{"formula": "Cu2S", "sg": "P43212", "xc": "HSE06 hybrid DFT", "calculated band gap [eV]": 1.47, "measured": "Cu2S (chalcocite, P21/c): band gap 1.2 eV (direct)"}
{"formula": "tetragonal gamma-lithium aluminate", "xc": "DD-RSH-CAM", "calculated band gap [eV]": 9.14}
{"formula": "potassium tetrasilicate", "sg": "C2/m", "xc": "r2SCAN meta-GGA", "calculated band gap [eV]": 4.62}
{"formula": "SnTa2MoSe3S3", "sg": "P3m1", "xc": "HSE06 hybrid DFT", "calculated band gap [eV]": 0.00}
{"formula": "MgAl2Si3O10", "sg": "P-1", "xc": "r2SCAN meta-GGA", "calculated band gap [eV]": 6.48}
{"formula": "MoNS", "sg": "P63/mmc", "xc": "r2SCAN+rVV10", "calculated band gap [eV]": 1.53}
{"formula": "Rb4Mg3Hg3Te8", "sg": "I222", "xc": "HSE06 hybrid DFT", "calculated band gap [eV]": 2.10}
{"formula": "Ac2O3", "sg": "C2/m", "xc": "DFT (PBEsol)", "calculated band gap [eV]": 3.18}
{"formula": "Gd2CuTiO6", "sg": "P21/m", "xc": "r2SCAN+U", "calculated band gap [eV]": 1.83}
{"formula": "Sr2BeSi2O7", "sg": "P-421m", "xc": "G0W0 with spin-orbit coupling", "calculated band gap [eV]": 8.15}
{"formula": "Cs3NaPd2C4", "sg": "Cm", "xc": "r2SCAN meta-GGA", "calculated band gap [eV]": 1.59}
{"formula": "Be2AsN3", "sg": "Imm2", "xc": "HSE06 hybrid DFT", "calculated band gap [eV]": 3.95}